## BaPb2Sn3O9 (P4/mmm), +3% uniaxial strain along [110]
PBE results
computed band gap: 0.78 eV

## rock-salt PbSe (Fm-3m), -1.6% biaxial strain in the (001) plane
r2SCAN results
remark: without LO-TO splitting
highest zone-center phonon frequency: 58 cm-1
expt.: unstrained PbSe (NaCl type, Fm-3m): zone-centre TO phonon = 44 cm⁻¹ (77 K)